Simulation summary

Crystal, Symmetry, System, Method, Remark, Result
macedonite (TiPbO₃), -, "N_{O} center, Wyckoff 2c, CN = 2 (Ti), d_avg = 1.97 Å", r2SCAN with HSE06 band edges, a charge may not be stable; an unsure finite-size correction; the host's gap is unsure; this method missed its lab check, transition level (5+/3+) above E_v 0.26 eV; transition level (5+/3+) below E_c 2.80 eV
the aqueous cleavage of the In-O bond of In(OH)2(H2O)-OIn(OH)2(H2O) (a cluster model of In2O3) by HF2⁻ with NH4⁺, -, "3 further explicit waters, etchant at 1 mol/L, its parts already together, a path on which the metal first binds the new group", ωB97M-V/SMD//B3LYP-D4, "this method missed its lab check; includes the metal's uptake of water; the metal may hold too few waters; forms with a further bridge, which can be much lower, were left out", "E_el(reactant complex) − E_el(separated reactants) -159.3 kJ mol⁻¹; first-intermediate electronic energy (after the metal binds a new group other than water, before bond cleavage) referenced to the reactants at infinite separation -165.6 kJ mol⁻¹; relative electronic energy of TS2 (In–F bond forming, separated reactants = 0) -143.6 kJ mol⁻¹; electronic energy change from separated reactants to the second intermediate, in which the metal has gained a ligand other than water and the bond is still intact -166.5 kJ mol⁻¹; electronic energy of the third saddle point (In-O breaking) relative to the separated-reactant limit -134.5 kJ mol⁻¹"
FeCl₂(s), C2/m, etch reaction FeCl2(s) + NH3(g) → FeCl2(NH3)(g), r2SCAN+rVV10, -, energy of the overall reaction per atom removed 0.85 eV
amorphous Ga-Zn oxide (Ga:Zn = 5:1), -, "11 non-hydroxyl O atoms (those within 4 Å of the defect) at interstitial H (charge -1; as a hydroxyl; nearest metals Ga at 2.5 Å, Zn at 2.5 Å, Ga at 2.6 Å, Ga at 2.7 Å and Ga at 2.9 Å)", DFT-r2SCAN, "not checked against measurements; a learned potential made the glass; metals trap two of the electrons; without the cell's charged background, about 0.2 eV higher per unit of positive charge", mean initial-state ΔE_B(O 1s) relative to the same atoms with no defect -0.11 eV
reaction Co(EtCp)2* + O* → Co(EtCp)* + cyclo[C(CH2CH3)(O)CHCHCHCH]* on Co(0001), -, -, r2SCAN+rVV10//rev-vdW-DF2, "the same calculation in rev-vdW-DF2 missed its lab check; its magnetic state may differ from rev-vdW-DF2's; the program warned about an electronic state; the path may rise further; only an estimate, as no saddle converged", barrier height from the separately adsorbed reactants 1.72 eV
α-quartz SiO2, P3221, "Ge on Si's site next to interstitial Cu, charge 0, spin 1/2, about C1 symmetry, nucleus: Cu with 2 O at 1.93 to 1.98 Å and 1 Ge at 2.33 Å, part of the defect and with the most spin", DFT-HSE06, this charge is never the stable one, net spin within the atom's Voronoi cell 0.299 electrons; atomic s spin population ρ_s (PAW sphere) 0.010 electrons; PAW-sphere p spin population of the atom 0.021 electrons; N_d↑ − N_d↓ in the atom's PAW sphere 0.196 electrons
"GaN (wurtzite), Be content 25% and Zr content 25% of cation sites", -, "zero pressure, one Ga₂₄Be₁₂Zr₁₂N₄₈ SQS", r2SCAN+rVV10, not checked against measurements, a lattice parameter 3.232 angstrom; lattice constant c 5.006 angstrom
SiH2(NHtBu)2 adsorbed on a free monolayer of WSe2, -, "non-dissociative adsorption, θ = 0.66 nm⁻²", r2SCAN+rVV10, not checked against measurements, "E_slab+ads − E_slab − E_ads,free -0.65 eV"